monoclinic MnYLaBaO$_6$ (P2$_1$) by r2SCAN+U -> crystal density 6.35 g/cc
orthorhombic YNiO$_4$B (Pnma) by r2SCAN+U (remark: the magnetic order is undecided) -> maximum on-site magnetic moment 1.69 μ_B, saturation magnetic polarisation J$_s$ 0.00 T, energy of the lowest non-ferromagnetic order relative to the ferromagnetic state 0.0 meV per magnetic atom
TaMnAl (Imma), (103) surface by DFT-r2SCAN -> surface energy γ 2.46 J/m^2
monoclinic MoTiPdO$_6$ (C2/c) by DFT-r2SCAN -> crystal density 4.94 g/cc, atomisation energy per atom 5.52 eV per atom
ScVF6 (Fm-3m) by r2SCAN+U -> heat of formation -3.73 eV per atom
CrCoAl2 (P4/mmm), (110) surface by DFT-r2SCAN -> surface energy γ 1.91 J/m^2
tetragonal FeCoBa$_4$N$_4$ (P4/mmm) by DFT-r2SCAN -> cell volume per atom 28.2 Å^3/atom
HfMnZn2 (P21/m) by DFT-r2SCAN -> crystal density 9.65 g/cc, formation energy with respect to competing phases 22 meV per atom, atomisation energy per atom 3.34 eV per atom, DOS at the Fermi level 0.58 per eV per atom